Simulation summary

| Compound | Symmetry | System | Theory | Remark | Result |
|---|---|---|---|---|---|
| alpha-Al2O3 | R-3c | interstitial Mg, charge +2, no free-carrier scattering, 1e20 defects/cm³, averaged over directions | r2SCAN + T-matrix and Boltzmann transport | this method missed its lab check on dopants that give free carriers; the defect's scattering is probably a little low | LTC at 300 K with the defect modelled as massless and altering only the interatomic force constants 32.4 W/m·K |
| bare RuAl(110) surface | - | Hf atom (bonded to 4 I, and to 2 Ru and 2 Al of the surface) of intact adsorbed HfI4, surface coverage 1.00 nm⁻² | RPBE ΔSCF on r2SCAN+rVV10 geometries | not checked against measurements; partly dissociated, with a bond stretched by over 18%; less sure for a transition metal in a compound | XPS chemical shift of Hf 4f7/2 vs. Hf bonded to 4 I in HfI4(g) (adsorbate-free surface work function added) -3.02 eV |
| pristine Mo(110) | - | C atom (in CH3; bonded to 3 H, and to 3 Mo of the surface) of reacted HfCp2Me2 (split into C11H13Hf (on Mo) and CH3 (on Mo)), surface coverage 0.89 nm⁻² | PBEsol ΔSCF on r2SCAN+rVV10 geometries | its lab check passed, but had no case like this; other products may be lower | C 1s core-level binding energy relative to EF (calibrated against one experimental peak) 284.39 eV |
| the gas-phase reaction [Ti(OH)4]2 → 2 Ti(OH)4 | - | - | a collision-limit estimate on CCSD(T)//PBE0-D3(BJ) | not checked against measurements | log10 of an upper bound on the high-pressure rate constant in s⁻¹ at 200 °C 7.9; log10 of an upper bound on the high-pressure rate constant in s⁻¹ at 300 °C 10.0; log10 of an upper bound on the high-pressure rate constant in s⁻¹ at 400 °C 11.4 |
| F occupying the oxygen site in amorphous 3:2:1 In-Ga-Zn oxide | - | parent site O, CN = 3: Ga (1.82 Å), Zn (1.88 Å), In (2.14 Å) | HISS | a learned potential made the glass; not checked against measurements; one site in one model | energy change on filling the oxygen vacancy from ½F2 (charge 0 before and +1 after, Fermi level at the conduction band edge, negative if favourable) -4.62 eV; energy change on filling the oxygen vacancy from ½F2 (charge +2 before and +1 after, Fermi level at the conduction band edge, negative if favourable) -5.26 eV |
| wurtzite AlN | P63mc | Ge on Al's site next to O on N's site, in its lowest form at each charge | HSE06 hybrid DFT | the pair may not be bound; not checked against measurements | relaxation volume for q = +2, EF at the VBM 1.0 Å³; V_rel (q = +2, EF = CBM) 15.0 Å³; change in formation energy per unit tensile biaxial strain in the (001) plane for charge state +2 with the Fermi level at the valence band maximum 187 meV/%; formation energy change per unit tensile strain under [100] uniaxial stress, q = +2, EF at the valence band maximum 66 meV/% |
| amorphous SiO2 with 4.1 OH per nm² | - | Si atom (in C4H12NSi; bonded to 2 H and N, and to O of the surface) of the adsorbed product of the step O-H* + SiH2(NHtBu)2 → O-SiH2(NHtBu)* + tBuNH2, coverage 0.69 per nm² | PBEsol ΔSCF on r2SCAN+rVV10 geometries | its lab check passed, but had no case like this; one small patch, and a learned potential made the glass; the surface is metastable, as it has a lower form; the product may have lower forms | Si 2p3/2 binding energy (referenced to the vacuum level of the adsorbate-free surface, calibrated to one measured line) 107.34 eV; EB(Si 2p3/2) − EB(substrate Si 2p3/2) -1.24 eV |
| perovskite-type SrTiO3 in which yttrium replaces 1 of the titanium atoms and fluorine replaces 1 of the oxygen atoms in 4 formula units | - | minimum-energy configuration among those sampled, fully optimized, P1 symmetry, a ≤ b ≤ c in pseudocubic notation | DFT (PBEsol) | not checked against measurements; omits the quantum motion that keeps real SrTiO3 non-polar; includes local shifts around the defects | site-averaged Ti polar displacement δa 0.020 Å; average b-axis polar displacement of titanium atoms 0.024 Å; average polar displacement of Ti along c 0.114 Å |
| the aqueous cleavage of the Si-H bond of Si(SiH3)(OH)2-H (a cluster model of silicon) by HF2⁻ | - | 3 further explicit waters, etchant at 1 mol/L, associative path | DLPNO-CCSD(T)/CBS//B3LYP-D4 plus ωB97M-V/SMD solvation | this method missed its lab check; the change with temperature is unreliable | decadic logarithm of the Eyring–Polanyi rate per bond in s⁻¹ at 80 °C with etchant at 1 mol dm⁻³ 3.1 |
| GaN | P63mc | Mg_Ga at the perfect basal screw dislocation, Burgers vector 1/3⟨11-20⟩, line along ⟨11-20⟩, core structure: shuffle set, in the middle of a six-membered ring, one defect per 12.7 Å of line | r2SCAN meta-GGA | this method missed its lab check in Si | Eb to the dislocation (q = -1, Eb > 0 attractive) 0.70 eV |
| gas-phase reaction GeH3(OH) → GeH2 + H2O | - | - | transition-state theory on CCSD(T)//PBE0-D3(BJ) | not checked against measurements | log10 k∞ (s⁻¹) at 200 °C -13.7; log10 k∞ (s⁻¹) at 300 °C -8.9; log10 k∞ (s⁻¹) at 400 °C -5.6 |
| capacitor stack at 0 V (film: wurtzite Al0.75Sc0.25N (0001), both electrodes: B-terminated TiB2 (0001)) | - | 8 cation planes thick, ordered alloy with zigzag chains of the rarer cation, AlB2-type TiB2 strained to fit the film, abrupt single-domain model, at the interface that the polarization points away from | r2SCAN+rVV10 | not checked against measurements; the electrode is strained by up to 6.8% | height of the first electrode layer above the film's outermost cations 2.32 Å; buckling of the first electrode layer 0.52 Å; electrode Bader charge (half nearest the interface) 5.27 e/nm²; average net Bader charge of the outermost N in the film -2.21 e; maximum height of the film's N atoms above its outermost cation plane 0.54 Å |